[r2SCAN+rVV10] K2Hg3Ge2S8 (space group C2): one-dimensional r.m.s. amplitude of vibration of potassium atoms at 298 K = 0.157 Å, one-dimensional r.m.s. amplitude of vibration of mercury atoms at 298 K = 0.153 Å, one-dimensional r.m.s. amplitude of vibration of germanium atoms at 298 K = 0.112 Å, one-dimensional r.m.s. amplitude of vibration of sulfur atoms at 298 K = 0.132 Å
[r2SCAN + spin-orbit coupling] Zn₃In₂S₆ (space group P3m1, trigonal), electron transport (remark: The undoped crystal's own electrons and holes change the coefficient by 10 μV/K or more up to 10¹⁸ per cm³ at 600 K and up to 10¹⁹ at 900 K, and the second set's often at heavier doping and lower temperature too. Those values hang on the gap, and on giving electrons and holes the same relaxation time. r2SCAN usually makes a gap too narrow. HSE06 gives these bands a gap of 0.74 eV): (PF/τ)_max (300 K, abs(S) ≥ 100 μV/K) = 1.6 ×10¹⁰ W/(m K² s), (PF/τ)_max (600 K, abs(S) ≥ 100 μV/K) = 3.9 ×10¹⁰ W/(m K² s), (PF/τ)_max (900 K, abs(S) ≥ 100 μV/K) = 20 ×10¹⁰ W/(m K² s)
[r2SCAN + spin-orbit coupling] Co₂RhIr (space group P4mm, tetragonal): MAE/V = 4.29 MJ/m³, E_MAE = 0.67 meV per magnetic atom
[r²SCAN] Sr3Ru2O9 (space group P-1): net magnetization = 0.12 T
[r2SCAN + spin-orbit coupling] NbFeNiRu (space group Pmmm): Ni orbital moment for magnetization along the a axis = 0.007 μB, Ru orbital moment for magnetization along the a axis = 0.014 μB
[r2SCAN+rVV10] film of V₂O₅ (001) on BaAu₂O₄ (100): shortest interatomic distance across the interface = 2.10 Å
[G₀W₀@PBE] RbAg₂SbS₄ (space group P3₂21, trigonal), on the r2SCAN+rVV10 structure: calculated band-gap energy = 1.84 eV
[r2SCAN with HSE06 band edges] barium magnesium disilicate (Ba₂MgSi₂O₇) (space group C2/c, monoclinic), Ba-on-Mg antisite (Ba_Mg), in the growth that favours it most: defect formation energy at mid-gap = 1.99 eV
[r2SCAN + spin-orbit coupling] V2Co2Au (space group P4/mbm): orbital contribution to the V magnetic moment with spins oriented along the c axis = 0.002 μB, orbital contribution to the Co magnetic moment with spins oriented along the c axis = 0.035 μB, V orbital magnetic moment (spin quantization axis along [110]) = -0.001 μB, Co orbital magnetic moment (spin quantization axis along [110]) = 0.035 μB
[r2SCAN shifted to the HSE06 gap] Li₅PtO₄ (space group P1̄, triclinic): coefficient of direct absorption for 589 nm light = 37 per μm
[r²SCAN] Rh2AuBe3 (space group P4/mmm), 197Au Mössbauer spectrum: Mössbauer quadrupole splitting of gold = -2.26 mm/s, EFG Vzz (Au) = -21.3 ×10²¹ V/m², asymmetry parameter of the electric field gradient at Au = 0.00
[HSE06 + spin-orbit coupling] Sb4S3 (space group R-3m): σc/τ (undoped, 300 K) = 3.7 ×10¹⁸ per Ω m s, σc/τ (undoped, 600 K) = 3.0 ×10¹⁸ per Ω m s, σc/τ (undoped, 900 K) = 2.7 ×10¹⁸ per Ω m s